Ga2AlSbAs2 [Cm] by HSE06 → calculated band gap 1.37 eV
tetrataenite (NiFe), +1.5% biaxial strain in the (110) plane, other dimensions held by PBEsol → density of states within about 0.2 eV of the Fermi level 0.641 states/eV per atom, mean Fermi velocity 4.492 10⁵ m/s, spin polarisation near the Fermi level -38.33 %, largest spin moment on one atom 2.652 μB, energy relative to the unstrained cell 6.617 meV/atom, mean in-plane stress, positive in tension 6.479 GPa [observed: unstrained Fe0.5Ni0.5 (alloy, Fm-3m): ordered moment = 2.54 μB (single crystal, for Fe, 300 K, disordered, neutron scattering)]
Rb5CuSbAs [R3m] by optPBE-vdW → volume 38.1 Å³ per atom
P2S3 [Pnma] by HSE06+D3(BJ) → energy of formation -0.14 eV per atom [observed: P2S3 (phase not stated): formation enthalpy = -19.2 kcal/mol (relative to white phosphorus)]
TaWInC [P-6m2] by MS0 → density of states within about 0.2 eV of the Fermi level 0.428 states/eV per atom
zirconium monogermanide (ZrGe) [P6_3/mmc] by HSE06 → density of states within about 0.2 eV of the Fermi level 0.120 states/eV per atom
Ti2RhPtPb2 [P-6m2], on the lattice of Ti2RhPtAl2 by HSE06 → lowest optical phonon at the zone centre (negative if imaginary) 71.32 cm⁻¹
MgZn4S5 [R3m] by PBEsol → hole mass (harmonic mean over directions) 0.439 m_e, shear modulus (Hill average) 29.47 GPa, Young's modulus (Hill average) 78.03 GPa, elastic constant C11 122.5 GPa, elastic constant C12 52.94 GPa